According to HISS, an As dangling bond (backed by two Ga) with S in place of the As near the interface of Al2O3 on As-terminated GaAs(001) (depth 0.7 Å in the GaAs, upper As-terminated (001) face against Al₂O₃, interface 1) (remark: one site in one model; not checked against measurements) has a passivation reaction energy (negative if exothermic) exchanging atoms with orthorhombic S8 and grey As (Fermi level at mid-gap of GaAs) of -1.11 eV.